DFT results

| crystal | space group | functional | signed birefringence (nε − nω) |
|---|---|---|---|
| cubic Sr2Pb | Fm-3m | HLE16 | 0.000 |